Calculations on the reaction WOCl4(g) + 2/3 CH3CH2OH(g) → W(s) + 1/3 CO2(g) + CO(g) + 4 HCl(g) with rev-vdW-DF2 (remark: this method missed its lab check, putting depositions too far uphill) yield an electronic reaction energy ΔEr of 3.63 eV, a reaction free energy at 200 °C with each gas at 1 bar of 0.80 eV, a reaction free energy at 300 °C with each gas at 1 bar of 0.31 eV and a reaction free energy at 400 °C with each gas at 1 bar of -0.19 eV.
Calculations on the reaction 1/2 [Cu(iPr-amd)]2(g) + 7/6 AlCl3(g) → Cu(s) + 7/6 AlCl(g) + CH3CH(CH3)NCHCH3(g) + 2/3 CH2CCH2(g) + HCN(g) + 7/3 HCl(g) (iPr-amd: N,N'-diisopropylacetamidinate) with optB88-vdW//rev-vdW-DF2 (remark: this method missed its lab check, putting depositions too far uphill) yield an electronic reaction energy ΔEr of 7.51 eV, a reaction free energy at 200 °C with each gas at 1 bar of 3.57 eV, a reaction free energy at 300 °C with each gas at 1 bar of 2.85 eV and a reaction free energy at 400 °C with each gas at 1 bar of 2.14 eV.
Calculations on the reaction 1/2 [CoCl2]2(g) + 22/3 SiH2Cl2(g) → CoSi2(s) + 2/3 SiCl4(g) + 14/3 SiHCl3(g) + 5 H2(g) with rev-vdW-DF2 (remark: this method missed its lab check, putting depositions too far uphill) yield an electronic reaction energy ΔEr of -4.24 eV, a reaction free energy at 200 °C with each gas at 1 bar of -5.03 eV, a reaction free energy at 300 °C with each gas at 1 bar of -5.16 eV and a reaction free energy at 400 °C with each gas at 1 bar of -5.30 eV.
Calculations on the reaction Ru(CH2CHCHCH2)(PhEt)(g) + 8 N2O(g) → Ru(s) + PhEt(g) + 4 CO2(g) + 3 H2(g) + 8 N2(g) (PhEt: ethylbenzene) with optB88-vdW//rev-vdW-DF2 (remark: this method missed its lab check, putting depositions too far uphill) yield an electronic reaction energy ΔEr of -20.10 eV, a reaction free energy at 200 °C with each gas at 1 bar of -25.70 eV, a reaction free energy at 300 °C with each gas at 1 bar of -26.69 eV and a reaction free energy at 400 °C with each gas at 1 bar of -27.69 eV.
Calculations on the overall reaction TiI4 (g) + 3Si2H6 (g) → TiSi2 (s) + SiI4 (g) + 3H2 (g) + 3SiH4 (g) with r2SCAN+rVV10//rev-vdW-DF2 (remark: this method missed its lab check, putting depositions too far uphill) yield an electronic reaction energy ΔEr of -0.39 eV, a reaction free energy at 200 °C with each gas at 1 bar of -1.75 eV, a reaction free energy at 300 °C with each gas at 1 bar of -2.00 eV and a reaction free energy at 400 °C with each gas at 1 bar of -2.25 eV.